crystal; system; theory; remark; minimum O-Co distance between adsorbate O and surface Co [Å]
AlMe2(OiPr) adsorbed on bare Co(0001); molecularly adsorbed at 0.68 per nm²; rev-vdW-DF2; at best metastable, as a reacted form is lower in r2SCAN+rVV10; 1.99